Calculated properties

[r²SCAN+rVV10 with PBEsol's Born charges and ε∞] BaZrO3 perovskite (2 In_Zr + 1 O vacancy per 8 f.u.), lowest-energy configuration found, zero stress, Pmm2, pseudocubic axes a ≤ b ≤ c, single domain at 0 K, clamped strain (remark: not checked against measurements; the cell is polar, so this may be a frozen ferroelectric's response; its symmetry isn't settled): dielectric constant along c between fields of ±1 MV/cm = 40.8, change in c-axis polarization from 0 to 1 MV/cm = 3.52 μC/cm², stored energy density U under an electric field of 1 MV/cm along c = 1.75 J/cm³
[r²SCAN on r²SCAN+rVV10 geometries] bare GaAs(110) surface, surface Ga atom (bonded to 3 As, and to O of the adsorbate; 0.4 Å below the adsorbate-free surface's top heavy atom) beside intact adsorbed RuO4, surface coverage 0.74 nm⁻² (remark: partly dissociated, with a bond stretched by over 18%; a bond of the surface opens): Ga Bader charge (ground state) = 0.95 e, q_Bader(Ga) with the core hole (hole charge included) = 0.96 e
[optB88-vdW//rev-vdW-DF2] reaction H2* → 2 H* on Si-terminated IrSi(011) (axes b < a < c) precovered with 7.6 Si per nm², in-plane cell area 1.57 nm² (remark: not checked against measurements): reaction energy with each species adsorbed separately = -0.97 eV
[HSE06 on r²SCAN+rVV10 geometries] 2H-MoSe2 (P63/mmc) with P on 2.08% of the Se sites (6.7×10²⁰ cm⁻³), bulk layered crystal, periodic array of neutral dopants, at the undoped r2SCAN+rVV10 lattice, no spin-orbit coupling (remark: not checked against measurements): number of free holes per dopant atom = 1, calculated forbidden energy gap of the dopant-free host = 1.388 eV
[r²SCAN+rVV10] a shorted capacitor of polar (Pca21) Hf0.5Zr0.5O2 (001) between Mo(110) electrodes, 8 cation planes thick, ordered alloy, bcc Mo strained to fit the film, abrupt single-domain model, polarization counted from cubic fluorite, with Mo in place of all the outermost cations and 1 O added for each outermost cation at its top interface, polarized toward the top interface, planes counted from the interface that the polarization points away from (remark: not checked against measurements): local density of states at the Fermi energy in cation plane 1 = 0.076 per eV per cation, local density of states at the Fermi energy in cation plane 2 = 0.0037 per eV per cation, local density of states at the Fermi energy in cation plane 3 = 0.00020 per eV per cation, local density of states at the Fermi energy in cation plane 4 = 2e-05 per eV per cation, local density of states at the Fermi energy in cation plane 5 = 7.5e-05 per eV per cation, local density of states at the Fermi energy in cation plane 6 = 0.0012 per eV per cation
[r²SCAN] non-crystalline In–Ga–Zn oxide with [In]:[Ga]:[Zn] = 3:1:1, In atom (bonded to 6 O; 3.72 Å from the defect) at an O vacancy holding one H (charge +1; as H on metal; the missing O was bonded to 4 In; nearest metals In at 2.1 Å, In at 2.3 Å, In at 2.3 Å, In at 2.5 Å and In at 3.1 Å) (remark: not checked against measurements; a learned potential made the glass; without the cell's charged background, about 0.2 eV higher per unit of positive charge; with the core hole its sign may differ): initial-state In 1s core-level binding energy shift relative to the In average in the defect-free film = -0.25 eV, defect-induced initial-state shift in the In 1s binding energy of the same atom = 0.11 eV
[r²SCAN with semicore states] a-InGaO (In:Ga = 3:1), O atom (bonded to 3 In and 1 Ga at 1.89 to 2.41 Å), quenched, defect-free, sample ID 8 (remark: such values missed their lab check; a learned potential made the glass): oxygen-17 quadrupolar coupling C_Q = -2.35 MHz
[ωB97M-V/C-PCM//B3LYP-D4 with no outer waters and a literature proton hydration energy] acid ionization [TaO(C2H4NO2)2(OH)(H2O)](aq) ⇌ H⁺(aq) + [TaO(C2H4NO2)2(OH)2]⁻(aq), ligand, in any protonation state: glycinate (remark: the same calculation in ωB97M-V/SMD missed its lab check): pKa (25 °C) = 7.3
[r²SCAN] rhombohedral perovskite lanthanum aluminium oxide, Mg-for-Al substitution complexed with the Al vacancy, ground-state configuration in each charge state (remark: rough, as the host's stress is far from linear; the pair may not be bound; not checked against measurements): ΔV_rel (q = -4, E_F = E_V) = 17.4 Å^3, defect relaxation volume in charge state -4 at E_F = E_CBM = 21.2 Å^3, change in formation energy per unit tensile biaxial strain in the (001) plane for charge state -4 with the Fermi level at the valence band maximum = -321 meV/%, lowest slope of formation energy vs. tensile strain among defect orientations, uniaxial stress along [100], charge -4, Fermi level at the valence band maximum = -103 meV/%, strain coefficient of the formation energy (tension positive) for uniaxial loading along [100] with free lateral relaxation, most positive over orientations, charge -4, Fermi level at E_V = -56 meV/%
[ωB97M-V//ωB97X-D3(BJ)] gas-phase conversion of RhCl2F to RhClF2 via protonolysis by HF with release of HCl (remark: this method missed its lab check on transition metals' reaction enthalpies): ΔH of reaction at 298 K = 48.9 kJ/mol, Gibbs free energy of reaction at 100 °C and 1 bar = 50.5 kJ/mol, Gibbs free energy of reaction at 200 °C and 1 bar = 50.9 kJ/mol, Gibbs free energy of reaction at 300 °C and 1 bar = 51.2 kJ/mol, Gibbs free energy of reaction at 400 °C and 1 bar = 51.6 kJ/mol
[rev-vdW-DF2] Al(CH3CH(CH2)CH3)3 adsorbed on Al/Sc-terminated Al3Sc(111) precovered with 2.0 Me-amd per nm², 2.03 nm² cell, Me-amd: N,N'-dimethylacetamidinate: nearest-neighbor distance from adsorbate Al to surface Al = 2.94 angstrom, minimum adsorbate–surface Al–Sc distance = 3.09 angstrom, minimum adsorbate–surface C–Sc distance = 2.55 angstrom, max. Al-C bond length (adsorbate) = 2.06 angstrom, maximum C–C bond distance in the adsorbate = 1.56 angstrom
[PBEsol on HSE06 geometries] alpha-aluminum(III) oxide (R-3c, No. 167), Ca-for-Al substitution complexed with a F-for-O substitution, charge -1, spin 1/2, about C1 symmetry, nucleus: Ca with 5 O at 2.08 to 2.36 Å and 1 F at 2.09 Å, part of the defect, 3.23 Å from the atom with the most spin (remark: this charge is never the stable one; the isotropic part lacks core polarization): ⁴³Ca Fermi contact coupling = -44.6 MHz, anisotropic ⁴³Ca hyperfine constant b (A∥ = a + 2b) = -3.53 MHz
[LAK on r²SCAN geometries] non-crystalline In–Ga–Zn oxide with [In]:[Ga]:[Zn] = 1:4:1, In atom (bonded to 6 O; 3.61 Å from the defect) at interstitial H (charge -1; as H on metal; nearest metals Ga at 1.7 Å, Zn at 1.9 Å, Zn at 2.6 Å, Ga at 3.1 Å and Ga at 3.3 Å) (remark: such values missed their lab check, which had only other elements; a learned potential made the glass; usually not the lowest form at this charge): ¹¹⁵In NQCC (C_Q) = -222 MHz
[transition-state theory on r²SCAN+rVV10] a-GeS2, one CO molecule, at the migration bottleneck of one glass model, centred 2.85 Å from the nearest atom before gas insertion, tightest contact 3.21 Å from guest C to host S (remark: not checked against measurements; a learned potential made the glass; the barrier is only a lower bound for its path; uncertain by an order of magnitude or more; a real film may be far more permeable): cell-specific log10 permeability (mol/(m s Pa), dilute gas, T = 25 °C) = -27.0, cell-specific log10 permeability (mol/(m s Pa), dilute gas, T = 200 °C) = -22.2, cell-specific log10 permeability (mol/(m s Pa), dilute gas, T = 400 °C) = -19.8
[PBE0-D3(BJ)//ωB97X-D3(BJ)] gas-phase silylation TaH3Cp2 + SiH4 → TaH2(SiH3)Cp2 + H2 (remark: not checked against measurements): ΔH of reaction at 298 K = -35.2 kJ/mol
[r²SCAN-D4/SMD//B3LYP-D4 with 12 explicit outer waters] aqueous equilibrium [Sb(OH)6]⁻ + C6H8O7 ⇌ [Sb(C6H5O7)(OH)3]⁻ + 3 H2O, ligand, in any protonation state: citrate (remark: not checked against measurements, and ωB97M-V/SMD's mean absolute error on binding constants is 2.5 log units): log K at 25 °C = 5.7